First-principles data

| crystal | symmetry | system | theory | mean distance to the nearest neighbour [Å] | distance between the film's outermost nuclei [Å] | shortest distance between two atoms [Å] |
|---|---|---|---|---|---|---|
| PtPd2Te3Se3 (11-20) | P3m1, trigonal | 3.9-Å-thick slab | r2SCAN | 2.514 | 3.188 | 2.445 |
| AgCu3 | Imma | (001) surface, 14.7 Å film | r2SCAN | 2.541 | 13.06 | 2.470 |
| TaMoFe4 (10-10) | P-3m1, trigonal | 8.1-Å-thick slab | PBEsol | 2.403 | 6.874 | 2.216 |
| La2RhAs2 | P63/mmc | (10-10) surface, 11.0 Å film | r2SCAN | 2.786 | 9.655 | 2.341 |